First-principles data

## GaP (gallium(III) phosphide) [P63/mmc, No. 194]
DFT-PBEsol results
remark: doubtful: it includes the strain energy of another functional's geometry
energy difference ΔE with respect to the zincblende phase: 380.1 meV per atom

## InP (indium(III) phosphide) [P-6m2, No. 187]
DFT-r2SCAN results
remark: doubtful: it includes the strain energy of another functional's geometry
energy difference ΔE with respect to the zincblende phase: 484.3 meV per atom